Y2LuLaO6 (Pm) by DFT-PBEsol → lowest optical-branch frequency at the BZ center (negative for an imaginary mode) 80.88 cm^-1, orientationally averaged electronic relative permittivity ε_r,∞ 4.651, directionally averaged long-wavelength refractive index 2.157
Si7Ge5P16 (P1) by PET-MAD-S 1.6 (machine-learned potential) → cell volume per atom 21.3 Å³/atom
In3GaAlAs5 (R3m) by GW (G₀W₀@r2SCAN) → calculated bandgap 0.78 eV
1T-GeTe2 by rVV10 → lowest optical-branch frequency at the BZ center (negative for an imaginary mode) 98.31 cm^-1
Ti3RuCN (Amm2) by PET-MAD-S 1.6 (machine-learned potential) → cell volume per atom 12.1 Å³/atom
zinc-blende CdTe (F-43m) by evGW0@r2SCAN → calculated bandgap 1.64 eV; vs measured: band gap = 1.4 eV (p-type electrode)
SnTl2ZnSb4 (I-42m) by hybrid DFT (HSE06) → formation energy per atom -0.01 eV per atom
Cs2RbAs (Fm-3m) by DFT (LDA) → lowest optical-branch frequency at the BZ center (negative for an imaginary mode) 51.93 cm^-1
CdI2-type HfS2, uniaxial [11-20] strain of +0.75% by r2SCAN+D3(BJ) → cell volume per atom 22.3 Å³/atom
IrNb5 (Cmmm) by SevenNet-l3i5 (machine-learned potential) → formation energy per atom -0.19 eV per atom
TaPt2S3Te3 (Cm) by r2SCAN+D3(BJ)+SOC → electronic DOS in a window of about ±0.4 eV centered on the Fermi energy 0.428 states/eV per atom
V3GaO6 (R3) by SOGGA → net spin moment 0.60 μ_B/atom